* Mg₃Au₂Zn in P4/mmm, no. 123, neutral magnesium monovacancy (next to 4 Au, 6 Mg and 4 Zn), cell size N_atoms = 24: r2SCAN density of states within about 0.4 eV of the Fermi level 0.265 states/eV per atom
* YScAsSe in R3m, no. 160, neutral arsenic monovacancy, cell size N_atoms = 28: mBEEF density of states within about 0.4 eV of the Fermi level 0.510 states/eV per atom
* Nb₅Sn in C2/m, no. 12, aluminum on the tin site, substitution level 1/4: HSE06 density of states within about 0.4 eV of the Fermi level 0.653 states/eV per atom
* Pt₅S₅Se₄Te in P3m1, no. 156, neutral selenium monovacancy (site 4 of 4), cell size N_atoms = 45: r2SCAN+rVV10 density of states within about 0.4 eV of the Fermi level 0.270 states/eV per atom
* Pd₃NiGe₈ in C2, no. 5: PBEsol density of states within about 0.4 eV of the Fermi level 0.356 states/eV per atom
* ZrTaS2Te2 in P3m1, neutral Ta-on-Zr antisite, 24-atom cell: r2SCAN+D3(BJ) density of states within about 0.4 eV of the Fermi level 0.507 states/eV per atom
* MgLa₃Bi₅ in P6₃/mcm, no. 193, lead on the bismuth site (8-fold site), substitution level 1/20: vdW-DF2 density of states within about 0.4 eV of the Fermi level 0.611 states/eV per atom
* TiNbSi₄ in C2/m, no. 12: HSE06 density of states within about 0.4 eV of the Fermi level 0.325 states/eV per atom
* HoFe₃B₂ in P6/mmm, no. 191: PBEsol density of states within about 0.4 eV of the Fermi level 1.468 states/eV per atom, spin polarisation near the Fermi level -65.24 %, largest spin moment on one atom 3.665 μB
* Ru₃Pd₂Ni₃Ge₈ in Pm, no. 6: r2SCAN-L density of states within about 0.4 eV of the Fermi level 0.319 states/eV per atom
* CaZn₂Al₂ in P4/nmm, no. 129, tin on the zinc site (5-fold site), 25% Sn doping: rMS-RPBEl density of states within about 0.4 eV of the Fermi level 0.289 states/eV per atom
* Mg14NiSn in P-6m2, neutral Mg vacancy (next to 10 Mg and 2 Ni), 32-atom cell: rMS-RPBEl density of states within about 0.4 eV of the Fermi level 0.364 states/eV per atom
* MnNi₂Al₄ in R3̄m, no. 166, neutral manganese monovacancy, cell size N_atoms = 28: MS-PBEl density of states within about 0.4 eV of the Fermi level 0.364 states/eV per atom, spin polarisation near the Fermi level -10.38 %, net spin moment of the cell 8.604 μB, largest spin moment on one atom 2.961 μB
* Zr3SSe3Te2 in P3m1, Nb substituting for Zr (site 3 of 3), 1 in 12: HSE06+D3(BJ) density of states within about 0.4 eV of the Fermi level 0.238 states/eV per atom
* Mg₂YAg in Cmcm, no. 63, neutral yttrium-on-magnesium antisite, cell size N_atoms = 32: r2SCAN density of states within about 0.4 eV of the Fermi level 0.629 states/eV per atom
* Sc₃Zn₄Sn₂ in P6̄2m, no. 189: LDA density of states within about 0.4 eV of the Fermi level 0.483 states/eV per atom
* HfTi₃Cu₂ in P4mm, no. 99, neutral titanium monovacancy (12-fold site), cell size N_atoms = 24: OFR2 density of states within about 0.4 eV of the Fermi level 0.915 states/eV per atom
* Sr₂Pt₄Zn₃Ga in C222, no. 21, aluminum on the zinc site (4-fold site), substitution level 1/9: r2SCAN density of states within about 0.4 eV of the Fermi level 0.336 states/eV per atom
* Ga₂Al₃ in R3̄m, no. 166: HSEsol density of states within about 0.4 eV of the Fermi level 0.315 states/eV per atom
* FeRuPd₆Ni₄ in C2/m, no. 12: BLYP density of states within about 0.4 eV of the Fermi level 1.260 states/eV per atom, spin polarisation near the Fermi level -38.21 %, largest spin moment on one atom 3.163 μB
* Y₂Hf₃Zn₂ in R3m, no. 160, indium on the zinc site (next to 4 Hf, 4 Y and 3 Zn), substitution level 1/8: rev-vdW-DF2 density of states within about 0.4 eV of the Fermi level 0.752 states/eV per atom
* C15 TiCr₂, vanadium on the chromium site, substitution level 1/16: r2SCAN-L density of states within about 0.4 eV of the Fermi level 0.716 states/eV per atom
* L11 PtCu in R-3m, Cd substituting for Pt, 6.25% Cd: r2SCAN density of states within about 0.4 eV of the Fermi level 0.462 states/eV per atom
* D019 WIr₃: PBEsol+SOC density of states within about 0.4 eV of the Fermi level 0.599 states/eV per atom
* Ag5Pb2O6 in P-31m, neutral Ag vacancy (3-fold site), 26-atom cell: PBEsol density of states within about 0.4 eV of the Fermi level 0.098 states/eV per atom
* MoGeSi in P4/nmm, no. 129, neutral germanium-on-silicon antisite, cell size N_atoms = 24: LDA density of states within about 0.4 eV of the Fermi level 0.152 states/eV per atom
* Ge₂Si₃C₃ in Pm, no. 6, aluminum on the carbon site (site 1 of 3), substitution level 1/12: HISS density of states within about 0.4 eV of the Fermi level 0.057 states/eV per atom
* V2RhC in P63/mmc: r2SCAN density of states within about 0.4 eV of the Fermi level 0.725 states/eV per atom
* Sc₅Ir₃ in P1̄, no. 2, hafnium on the scandium site (site 2 of 3), substitution level 1/20: r2SCAN+SOC density of states within about 0.4 eV of the Fermi level 0.671 states/eV per atom
* TiNbW₂Al₁₂ in Pmmm, no. 47, neutral tungsten monovacancy, cell size N_atoms = 32: HSE06 density of states within about 0.4 eV of the Fermi level 0.191 states/eV per atom
* LaNiO2 in P4/mmm, Al substituting for Ni, 1 in 8: r2SCAN+rVV10 density of states within about 0.4 eV of the Fermi level 0.095 states/eV per atom, spin polarisation near the Fermi level -11.92 %, net spin moment of the cell 1.723 μB, largest spin moment on one atom 1.163 μB
* Cu₅AlP in P4/mmm, no. 123, neutral aluminum monovacancy, cell size N_atoms = 28: OFR2 density of states within about 0.4 eV of the Fermi level 0.317 states/eV per atom